Simulation summary

DFT (LDA) run on SnTiZr2S8 (P2/m), +0.75% uniaxial strain along [100] finished: average DOS within approximately ±0.4 eV of the Fermi level = 0.153 states/eV per atom, ΔE vs. the undeformed cell = 0.504 meV atom⁻¹, uniaxial stress (tension positive) = 0.966 GPa
DFT-PBE run on TaNb4ZrN6 (P3m1) (remark: doubtful: it includes the strain energy of another functional's geometry) finished: ΔH_f = -1.10 eV atom⁻¹
HSE06@PBE run on ZnSiO3 (zinc metasilicate) (Cm) finished: theoretical energy gap = 2.97 eV
DFT (LDA) run on AlPN2 (P-6m2) finished: average DOS within approximately ±0.2 eV of the Fermi level = 0.378 states/eV per atom, average electron speed at the Fermi level = 5.186 10⁵ m/s
DFT-PBE run on Ag3SbO4 (P-43n) (remark: doubtful) finished: ΔH_f = -0.49 eV atom⁻¹
DFT-PBEsol run on Sn2Ge5S7 (C2/m) finished: ρ_calc = 4.788 g/cm^3, nearest-neighbor distance averaged over all atoms = 2.612 Å, lattice parameter a = 16.80 Å, lattice parameter b = 3.852 Å, c-axis lattice parameter = 9.591 Å, conventional-cell β = 112.8 degrees
PET-MAD-S 1.6 (machine-learned potential) run on hexagonal-diamond Ge (P63/mmc) finished: elastic constant C44 = 30.95 GPa
DFT-PBEsol run on CuPr2S4 (I4/mmm), at 3 GPa finished: change in cell volume = -3.153 %